Calculated properties

With DFT (LDA), we obtain for the (11-20) face of AlB2-type HfB<sub>2</sub> (7.8 Å thick film) a density of electronic states g(E) within roughly 0.2 eV on either side of the Fermi level of 0.463 states/eV per atom.
Calculations on a neutral Ga vacancy (site 2 of 3) in InGaP<sub>2</sub> [P3m1] (36 atoms per supercell) with PBE+D3 (remark: doubtful: the moment doesn't fit the electron count, so bands are partly filled on this k-mesh) yield a total magnetic moment per cell of 1.222 μ_B and a largest single-site spin moment (m<sub>max</sub>) of 0.155 μ_B.
With DFT (LDA), we obtain for a sheet of Cd4IBr5Cl2 (remark: doubtful: the cell and its end members may not have kept one structure) an enthalpy of mixing from the two-dimensional end members Cd<sub>2</sub>I<sub>3</sub>Cl and Cd<sub>2</sub>Br<sub>3</sub>Cl of the same structure type of 0.662 meV/atom.
With r²SCAN+rVV10, we obtain for Sn<sub>6</sub>C<sub>5</sub>Ge [P3m1] a density of electronic states g(E) within roughly 0.4 eV on either side of the Fermi level of 0.165 states/eV per atom.
Calculations on Ag substituting for Ti in TiNbRu2 [P4/mmm] (under +1% of biaxial strain in the (001) plane, 25% Ag) with DFT-PBEsol yield a lattice parameter a of 4.418 Å, a unit-cell parameter c of 3.065 Å, an average nearest-neighbor distance at the 8-coordinate dopant site of 2.774 Å and an atomic volume change ΔΩ/Ω<sub>0</sub> of 0.169 %.
Calculations on K2O [P-3] with DFT-PBE yield an average electron effective mass of 0.38 m0.
Calculations on SnGeSi<sub>2</sub>O<sub>8</sub> [Imm2] with hybrid DFT (HSE06) yield a computed electronic band gap of 4.6 eV.
Calculations on the (11-20) face of Ca<sub>2</sub>N [R-3m] (9.0 Å thick film) with PBE+D3(BJ) yield a density of electronic states g(E) within roughly 0.2 eV on either side of the Fermi level of 0.362 states/eV per atom.
Calculations on the (100) face of Li<sub>2</sub>Sn<sub>5</sub> [P4/mbm] (15.2 Å thick film) with DFT-PBEsol yield an average nearest-neighbor distance of 2.974 Å, a film thickness measured between the outermost atomic centers of 13.89 Å and a shortest nearest-neighbor distance of 2.886 Å.
With DFT-PBE, we obtain for substitutional N on the S site in Zn<sub>2</sub>SSe [P6<sub>3</sub>mc] (site fraction 1/8) a computed maximum gap around the Fermi energy of 1.203 eV and a computed gap between the highest occupied and lowest unoccupied levels of 0.000 eV.
With HSE06@PBE, we obtain for the (110) face of 3C-SiC [F-43m] (H-capped slab of thickness 4.6 Å) an ionisation energy of 5.9 eV.
With DFT-PBE, we obtain for the (10-10) face of NaBaP [P-62m] (20.4 Å thick film) an ionisation energy of 2.3 eV.